| formula | space group | case | method | remark | result |
|---|---|---|---|---|---|
| HI adsorbed on Ru(0001) precovered with 2.9 tmm per nm² | - | 1.02 nm² cell, tmm: trimethylenemethane | rev-vdW-DF2 | - | adsorbate I–H bond length 1.63 Å |
| amorphous phase of TiSi$_2$O$_6$ | - | reaction Ti-O + NH3 → Ti-NH2 + H-O of one molecule with one Ti-O bond, lowest found in a search over such bonds | rev-vdW-DF2 on r2SCAN+rVV10 geometries | barely checked against measurements; a learned potential made the glass; probably about 0.2 eV too low, to judge by coupled cluster on molecules; the search is unsure in glasses with a metal; a higher saddle may lie on the way | saddle-point energy (isolated molecule + pristine glass taken as zero) 0.10 eV |
| SiH$_2$I$_2$ adsorbed on the CH$_3$CH(CH$_3$)O-precovered, Si-terminated C54-TiSi$_2$(111) surface (4.4 CH$_3$CH(CH$_3$)O/nm²) | - | 1.36 nm² cell | rev-vdW-DF2 | the surface itself rearranges; the layer rearranges into a lower form than its reference; an adsorbed state may be short-lived; the search may have missed a lower arrangement of the layer | adsorbate I–Si bond length 2.45 Å; adsorbate Si–H bond length 1.49 Å |
| the gas-phase dissociative ionization e⁻ + MoO2Cl2(thf) → MoO2Cl(thf)⁺ + Cl + 2 e⁻ | - | thf: tetrahydrofuran | B2GP-PLYP-D3(BJ)//ωB97X-D3(BJ) | not checked against measurements | thermodynamic threshold energy at 0 K 10.29 eV |
| quartz (SiO$_2$) | P3$_2$21, No. 154 | S–vacancy complex (S$_{O}$–Va$_{Si}$), charge -1, spin 1/2, about C1 symmetry, nucleus: O with 2 Si at 1.61 to 1.65 Å, 4.6 Å from the atom with the most spin | hybrid DFT (HSE06) | this charge is never the stable one | ¹⁷O principal hyperfine coupling constant (smallest in magnitude) -1.50 MHz; intermediate-magnitude principal value of the ¹⁷O hyperfine tensor -1.61 MHz; ¹⁷O HFC principal value A$_{ii}$ (greatest in magnitude) -7.92 MHz; core correction A$_{1c}$ to the ¹⁷O Fermi-contact hyperfine coupling 1.58 MHz |
| stibnite Sb$_2$S$_3$ | Pnma, No. 62 | S-site As (As$_{S}$), on the 4c site with 3 Sb neighbours at a mean 2.72 Å | hybrid DFT (HSE06) | - | d$_{min}$(As–S), q = +5 2.24 Å; displacement of As from the lattice site in charge state +5 2.22 Å; d$_{min}$(As–Sb), q = -1 2.61 Å; displacement of As from the lattice site in charge state -1 0.19 Å |
| cubic Y$_2$O$_3$ | - | N–H complex (N$_{O}$–H$_{i}$), charge 0, C1 symmetry, local vibrational mode: the 2nd highest of 3, a bend or wag of H across its bond to N | HSE06 at r2SCAN's lattice | - | harmonic wavenumber 902 1/cm |
| the reaction Pt(CH3)(Cp)* → Pt(Cp)* + CH3* on Pt(111) | - | - | harmonic transition-state theory on rev-vdW-DF2 | this method missed its lab check on barriers | log₁₀(k_−1/s⁻¹), reverse step, per site with θ = 1 for each reacting adsorbate, T = 300 °C 6.4 |
| gas-phase ligand exchange Ir(cod)Cp + AlH3 → IrH(cod) + AlH2Cp | - | cod: 1,5-cyclooctadiene | r2SCAN-D4//ωB97X-D3(BJ) | not checked against measurements | enthalpy change of the reaction at 298 K 128.1 kJ/mol |
| gas-phase oxidative addition Ru(acac)2(CO) + CH3CH2I → Ru(C2H5)(acac)2I(CO) | - | acac: acetylacetonate | transition-state theory with Eckart tunneling on PW6B95-D3(BJ)//ωB97X-D3(BJ) | the same calculation in ωB97M-V missed its lab check on rates; part of the path wasn't followed, so the barrier may be higher; may be far slower at low pressure; backside and radical paths weren't searched | log₁₀ of the rate coefficient in cm³ molecule⁻¹ s⁻¹ at 100 °C in the high-pressure limit -27.6; log₁₀ of the rate coefficient in cm³ molecule⁻¹ s⁻¹ at 200 °C in the high-pressure limit -25.0; log₁₀ of the rate coefficient in cm³ molecule⁻¹ s⁻¹ at 300 °C in the high-pressure limit -23.3; log₁₀ of the rate coefficient in cm³ molecule⁻¹ s⁻¹ at 400 °C in the high-pressure limit -22.1 |
| N on Si's site near the interface of nitrided SiO2 on Si(001) | - | 7.6 Å into the Si from interface 1 | DFT (r2SCAN) | one site in one model; the same calculation in HSE06 missed its lab check | defect level (+1/0) above E$_V$ of silicon 0.09 eV; defect level (0/-1) above E$_V$ of silicon 0.67 eV |
| sapphire (Al$_2$O$_3$) | - | C–Y complex (C$_{O}$–Y$_{Al}$), charge +3, C1 symmetry | HSE06 at r2SCAN's lattice | - | average C–O bond length over 2 bonds to the defect C 1.404 Å |
| TaAl$_3$ | I4/mmm, No. 139 | D022 structure, under a constant hydrostatic pressure of 4 GPa, in tension along [100], other stresses relaxed, stress and strain counted from the hydrostatic state | DFT (r2SCAN) | not checked against measurements; approximate; only a few wavevectors were tested | true stress at the onset of the first instability (soft phonon mode) 24.8 GPa; tensile engineering strain at first instability 13.5 % |
| Ti(CH$_3$)Cl$_3$ + SiF$_2$ → Ti(SiClF$_2$)(CH$_3$)Cl$_2$ (insertion, gas phase) | - | - | transition-state theory with Eckart tunneling on r2SCAN-D4//ωB97X-D3(BJ) | the same calculation in ωB97M-V missed its lab check on rates; overstated, as the saddle lies below the reactants; may be far slower at low pressure | log₁₀ of the rate coefficient in cm³ molecule⁻¹ s⁻¹ at 100 °C in the high-pressure limit -13.0; log₁₀ of the rate coefficient in cm³ molecule⁻¹ s⁻¹ at 200 °C in the high-pressure limit -13.4; log₁₀ of the rate coefficient in cm³ molecule⁻¹ s⁻¹ at 300 °C in the high-pressure limit -13.6; log₁₀ of the rate coefficient in cm³ molecule⁻¹ s⁻¹ at 400 °C in the high-pressure limit -13.7 |
| product complex of the gas-phase protolysis Ta((CH3)3CN)(N(CH3)2)3 + (CH3)2NNH2 → Ta(CH3N(CH3)NH)((CH3)3CN)(N(CH3)2)2 + HN(CH3)2 | - | singlet | ωB97M-V//ωB97X-D3(BJ) | not checked against measurements | relative enthalpy ΔH at 298 K (isolated reactants taken as zero) -73.0 kJ/mol |
| Eu-doped tetragonal (P42/nmc) HfO$_2$ with Eu on 18.8% of cation sites and compensating vacancies on 4.69% of O sites | - | stress-free, one quasi-random Hf26Eu6O61 cell | DFT-LDA | the same calculation in r2SCAN+rVV10 missed its lab check; the tetragonal cell is distorted, and is tetragonal only on average; nearer to cubic than to tetragonal | direction-averaged clamped-strain static permittivity 24.8; lowest eigenvalue of the clamped static dielectric tensor 23.6; middle principal static relative permittivity at fixed strain 24.3; largest principal static dielectric constant at fixed strain 26.4 |
| antipolar orthorhombic (Pbca) ZrO2 with Ba on 6.25% of the cation sites and compensating vacancies on 3.12% of the O sites | - | clamped to the polar phase's (001) plane at -2% biaxial strain, in its own lowest orientation, one quasi-random Zr30Ba2O62 cell | HSE06 on r2SCAN+rVV10 geometries | not checked against measurements | HOMO offset relative to the polar Pca2_1 film, with levels aligned at the anions -0.19 eV; CBM position referenced to the CBM of the polar Pca21 film, using anion alignment -0.14 eV |
| monoclinic ZrO$_2$ | P2$_1$/c, No. 14 | Al–Y complex (Al$_{Zr}$–Y$_{Zr}$), charge -1, spin 1/2, about C1 symmetry, nucleus: Zr with 7 O at 2.03 to 2.35 Å, 2.17 Å from the atom with the most spin | hybrid DFT (HSE06) | this charge is never the stable one; the isotropic part is numerically unsure by about 3 MHz; the isotropic part lacks core polarization | isotropic component of the ⁹¹Zr hyperfine tensor 13.6 MHz |
| amorphous HfO2 on amorphous Al2O3 | - | Al atom (bonded to 3 O at 1.84 to 1.85 Å; 1.8 Å from the defect's centre; at the interface) at an O vacancy (charge 0; 0.5 Å into the amorphous HfO2 from the interface) in a stack | HSE06 ΔSCF | atoms' shifts narrowly missed their lab check; one small model of the interface; the frozen core made Al's shifts 12% off in test molecules | aluminum 2p binding energy minus its average over the interior of the amorphous Al$_2$O$_3$ lacking the defect -0.71 eV |
| amorphous In-Ga mixed oxide with a molar In-to-Ga ratio of 1:5 | - | Ga atom (bonded to 4 O; 3.82 Å from the defect) at an O vacancy holding one H (charge +1; as H on metal; the missing O was bonded to 3 Ga; nearest metals Ga at 1.7 Å, Ga at 2.1 Å, Ga at 2.2 Å, Ga at 3.4 Å and Ga at 3.6 Å) | HSE06 on r2SCAN geometries | such values missed their lab check; a learned potential made the glass; the structure isn't a minimum in HSE06 | ⁷¹Ga quadrupole coupling constant (C_Q) 25.6 MHz |
| amorphous oxide with a metal composition of In:Ga:Zn = 2:1:3 | - | In atom (bonded to 5 O; 3.11 Å from the defect) at an O vacancy (charge 0; the missing O was bonded to 2 In and 1 Zn; nearest metals In at 1.7 Å, In at 2.2 Å, Zn at 2.4 Å, In at 3.0 Å and In at 3.1 Å) | DFT (r2SCAN) | such values missed their lab check, which had only other elements; a learned potential made the glass | quadrupole coupling constant C_Q of ¹¹⁵In -289 MHz; quadrupole asymmetry parameter η 0.35 |
| substrate-free ZrO$_2$ film with a thickness of 6 cation layers, cut parallel to the (100) plane of the polar Pca21 crystal | - | polar axis c, 1×2 cell, bare, doped with 1 Y for Zr and 1 interstitial H per 51 Å² cell, dopants in the outermost cation layer | one-shot HSE06 on r2SCAN+rVV10 orbitals and geometries | not checked against measurements; the doped film is only metastable | incorporation energy of Y from bixbyite Y$_2$O$_3$ and H$_2$O, with monoclinic ZrO$_2$ as by-product -1.222 eV per Y |
| intermediate in the aqueous cleavage of the Si-H bond of Si(SiH3)(OH)2-H (a cluster model of silicon) by water (helped by H3PO4) | - | 3 further explicit waters, etchant at 1 mol/L, associative path; at this point: adduct | B3LYP-D4/C-PCM | - | length of the Si–H bond to the leaving group 1.487 Å |
| freestanding GeO$_2$ thin film with (100) surfaces and 6 cation layers derived from the orthorhombic α-PbO$_2$-type structure (Pbcn) | - | indexed on a 4.3 × 5.3 × 4.8 Å cell, with 1 H2O taken up on each face per 25 Å² cell | one-shot HSE06 on r2SCAN+rVV10 orbitals and geometries | the same calculation in r2SCAN+rVV10 missed its lab check | surface energy per unit area (mean of both faces, relative to the crystal and free H2O at 0 K) 0.46 J/m2; average adsorption energy E$_{ads}$ per H$_2$O molecule, referenced to the clean slab (negative if favourable) -1.877 eV |
| Ta diffusion along the coincidence interface of Ru(0001) with Ta-terminated WC-type TaN(0001) | - | matched at 16:13 surface cells, rotated by 13.9°, TaN strained by 2.2% and 2.2% | DFT (PBEsol) | the same calculation in r2SCAN missed its lab check; an idealized interface | relative energy of substitutional Ta, referenced to the most stable Ta state there 0.00 eV |
| 4H-SiC | - | Rh interstitial defect (Rh$_{i}$), 4H polytype, charge -1, atom: C with 4 Si at 1.75 to 2.03 Å and 1 Rh at 2.07 Å, 2.1 Å from the defect | DFT (r2SCAN) | - | ground-state Bader charge of C -2.49 e; shift in the QTAIM atomic charge of C from its value in the defect-free crystal 0.24 e |
| Al(CH$_2$CHCH$_2$) surface species on a Ni$_2$Al$_3$(10$\bar{1}$1) slab with aluminum termination | - | - | optB88-vdW//rev-vdW-DF2 | the same calculation in rev-vdW-DF2 missed its lab check | ΔE$_f$ (vs. Al(s), CH$_4$(g), H$_2$(g)) 2.03 eV |
| bare MgO(100) | - | surface O atom (bonded to 4 Mg, and to Si of the adsorbate; 0.6 Å above the adsorbate-free surface's top heavy atom) beside intact adsorbed SiHCl3, coverage 0.71 per nm² | r2SCAN on r2SCAN+rVV10 geometries | a bond of the surface opens | ground-state Bader charge of O -1.68 e; Bader charge on core-ionised O, counting the hole's positive charge -0.98 e |
| gaseous Sb(NCO)3 | - | name: tris(isocyanato)antimony | PBE0-D3(BJ)//ωB97X-D3(BJ) | not checked against measurements | first vertical ionization energy 10.32 eV; first adiabatic ionization energy 9.84 eV; vertical EA 0.55 eV; adiabatic electron affinity E$_{ea}$ 1.89 eV; E(neutral) − E(anion) at the anion's equilibrium geometry 3.70 eV |
| the aqueous equilibrium [Ru(C3H3O4)(H2O)4]⁺ ⇌ [Ru(C3H2O4)(H2O)4] + H⁺ | - | ligand, in any protonation state: malonate | PBE0-D3(BJ)/SMD//B3LYP-D4 with 12 explicit outer waters | the same calculation in ωB97M-V/SMD missed its lab check; the method's mean absolute error on like measurements is 2.2 log units | −log₁₀ K$_a$ (T = 25 °C) 0.8 |
| NbN | Fm$\bar{3}$m, No. 225 | in tension along [211], other stresses relaxed | DFT (r2SCAN) | in r2SCAN the structure is unstable, or nearly so, even before it's strained | transverse strain perpendicular to the loading direction and to [01$\bar{1}$] at 15% tensile strain -7.1 %; transverse strain perpendicular to the loading direction and to [01$\bar{1}$] at 17.5% tensile strain -8.0 %; transverse strain perpendicular to the loading direction and to [01$\bar{1}$] at 20% tensile strain -8.7 %; transverse strain perpendicular to the loading direction and to [01$\bar{1}$] at 22.5% tensile strain -9.4 %; transverse strain perpendicular to the loading direction and to [01$\bar{1}$] at 25% tensile strain -9.8 %; transverse strain perpendicular to the loading direction and to [01$\bar{1}$] at 26.2% tensile strain -9.9 % |
| In$_2$O$_3$ (amorphous) | - | O atom (bonded to 3 In at 2.05 to 2.17 Å), defect-free, quenched sample 5 | DFT (r2SCAN) | such values missed their lab check; a learned potential made the glass | oxygen-17 quadrupolar coupling C_Q 5.35 MHz; quadrupole asymmetry parameter η 0.27 |